Calculated properties

Calculations on La2TiO5 (space group Pnma) with HSE06+D3 yield a calculated least direct gap of 5.37 eV, a calculated band gap with spin-orbit coupling of 5.22 eV, a density of 5.62 g/cm³ and an energy above competing phases of 8 meV/atom. When La2TiO5 (Pnma) is measured, the density is 5500 kg/m³, or 5.5 g/cm³.

Calculations on a MnFe₈Rh₃(101) slab (space group No. 47) with DFT (r2SCAN) yield a surface energy of 2.45 J/m2.

With hybrid DFT (HSE06), we obtain for SrTiO₃ (space group No. 167) an energy of formation of -3.27 eV/atom. As measured, SrTiO3 (cubic, Pm-3m) has a formation enthalpy of -1670.7 kJ/mol (298 K).

Calculations on GeAs₂ (space group No. 62) with r2SCAN+rVV10 yield an energy of formation of 0.04 eV/atom.

With r2SCAN+rVV10, we obtain for Zr3Tl (space group Pm-3m) a bulk modulus of 104 GPa.

With r2SCAN+rVV10, we obtain for TlAlO2 (space group Ima2) an energy of formation of -2.37 eV/atom.

With r2SCAN+rVV10, we obtain for ScSb3Te6 (space group C2/m) (temperature: 300) a lattice thermal conductivity in its best direction at 300 K by the Boltzmann equation in r2SCAN of 1.78 W/(m K), a mean lattice thermal conductivity with one isotope of each element at 300 K by the Boltzmann equation in r2SCAN of 1.35 W/(m K), a share of the heat-carrying phonons' scattering that is by four-phonon collisions at 300 K by the Boltzmann equation in r2SCAN of 5.9 %, a free path beyond which half of the heat is carried at 300 K by the Boltzmann equation in r2SCAN of 43.6 nm, a lattice thermal conductivity along a at 300 K by the Boltzmann equation in r2SCAN of 1.78 W/(m K) and a lattice thermal conductivity along b at 300 K by the Boltzmann equation in r2SCAN of 1.64 W/(m K).

With hybrid DFT (HSE06), we obtain for La3Ga5HfO14 (space group P321) a calculated least direct gap of 5.61 eV and a calculated band gap with spin-orbit coupling of 5.57 eV.

Calculations on ZnInSbTe (space group Pca21) with DFT (r2SCAN) yield an energy of formation of -0.38 eV/atom.

Calculations on Ra₂SrMoO₆ (space group No. 87) with r2SCAN+U yield a density of 7.44 g/cm³ and an energy above competing phases of -60 meV/atom.

With DFT (r2SCAN), we obtain for La₁₂Sc₇Ga₁₂SbO₄₈ (space group No. 148) a bulk modulus of 150 GPa.

Calculations on Ti₃C₂O₂ (space group No. 166) with DFT (r2SCAN) yield a density of 4.37 g/cm³, a cohesive energy of 6.87 eV/atom and a states at Fermi level of 0.105 per eV per atom.

Calculations on TiSnF6 (space group Cc) with a learned potential, harmonic, on a structure that the potential relaxed and DFT didn't yield a lowest optical phonon at Γ (negative if imaginary) by a learned potential of -6 cm⁻¹, a highest phonon at Γ without the LO shift by a learned potential of 726 cm⁻¹, a lowest phonon among the waves that double the cell (negative if imaginary) by a learned potential of 31 cm⁻¹ and a top of the phonon spectrum by a learned potential of 747 cm⁻¹.

Calculations on the (211) surface of HfZr2TiO8 (space group P-1) with DFT (r2SCAN) yield an ionization energy of 7.31 eV.

With DD-r2SCANH with spin-orbit coupling, we obtain for Lu₂IBr₅ (space group No. 43) a calculated band gap of 5.95 eV.

With r2SCAN+rVV10, we obtain for the (0001) surface of LiAlP2S6 (space group P-31c) a surface energy of 0.13 J/m2.